First-principles data

orthorhombic Ta2S5 (space group Pbam) / PET-MAD-S 1.6 (machine-learned potential) / θD from the mean sound velocity: 185.8 K
tetragonal manganese disilicide (MnSi2) (space group I4/mmm) / SevenNet-l3i5 (machine-learned potential) (remark: doubtful: it relaxed to a cell whose proportions differ from the given one's by over 8%) / θD from the mean sound velocity: 537.8 K
cubic praseodymium nitride (PrN) (space group Fm-3m) / GGA-PBE / θD from the mean sound velocity: 387.1 K
tetragonal ordered Ge0.75Si0.25 (space group P-4m2) / r²SCAN / θD from the mean sound velocity: 418.4 K
In2GaSb2P (space group Imm2) / GGA-PBEsol (remark: doubtful) / θD from the mean sound velocity: 232.6 K
cubic iron (Fe) (space group Im-3m) / GGA-PBE / θD from the mean sound velocity: 433.3 K; vs lab value: Debye temperature 453 K (calorimetric, heat capacity Debye fit)
tetragonal indium (In) (space group I4/mmm) / PBE+D3 / θD from the mean sound velocity: 90.99 K; vs lab value: Debye temperature 111.3 K (from elastic constants, limit at 0 K)
tetragonal WNb3 (space group P4/mmm) / GGA-PBE / θD from the mean sound velocity: 243.0 K
tetragonal In2GaAlSb4 (space group P-4m2) / r²SCAN / θD from the mean sound velocity: 237.8 K
tetragonal ZrNbC2 (space group P4/mmm) / GGA-PBEsol / θD from the mean sound velocity: 760.5 K
rhombohedral La2PbHfO6 (space group R-3) / GGA-PBEsol / θD from the mean sound velocity: 316.9 K
rhombohedral Zn7S4Se3 (space group R3m) / optB88-vdW / θD from the mean sound velocity: 298.1 K
bct tin (space group I4/mmm) / GGA-PBEsol / θD from the mean sound velocity: 147.4 K; vs lab value: Sn (β, white, I41/amd): Debye temperature 196 K (0 K)
Zn3S2Te (space group P3m1) / r²SCAN / θD from the mean sound velocity: 299.7 K
orthorhombic ordered InP0.6As0.4 (space group Imm2) / PET-OMAD-S+D3(BJ) (machine-learned potential) / θD from the mean sound velocity: 262.9 K
monoclinic SnSi5Ge6 (space group Pm) / PET-OMAD-S (machine-learned potential) / θD from the mean sound velocity: 352.5 K
wurtzite cadmium selenide / GGA-PBE / θD from the mean sound velocity: 179.1 K; vs lab value: Debye temperature 181 K
Cd2Zn2S3Se (space group P3m1) / r²SCAN / θD from the mean sound velocity: 255.3 K
L10 PdHg / GGA-PBE / θD from the mean sound velocity: 187.2 K
α-titanium / MEAM (force field) / θD from the mean sound velocity: 406.9 K; vs lab value: Debye temperature 426 K (hexagonal, approximate)
tetragonal Nb2S5 (space group I4/mmm) / MACE-MPA-0 (machine-learned potential) / θD from the mean sound velocity: 228.3 K
orthorhombic ordered MgSe0.5Te0.5 (space group Pmn2_1) / PBEsol+D3 / θD from the mean sound velocity: 200.3 K
monoclinic Na2CoFeF6 (space group C2/m) / GGA-PBE / θD from the mean sound velocity: 351.4 K
monoclinic NiZnO2 (space group Cm) / PET-OMat-S (machine-learned potential) (remark: not the ground state) / θD from the mean sound velocity: 297.8 K